Calculated properties

Crystal	Case	Functional	Remark	C_Q (e²qQ/h) of ¹¹⁵In [MHz]
InGaZnO4 (amorphous, low density, 5.24 g/cm³)	In atom (bonded to 5 O at 2.07 to 2.26 Å), pristine, quenched model 6	LAK on r2SCAN geometries	such values missed their lab check, which had only other elements; a learned potential made the glass	92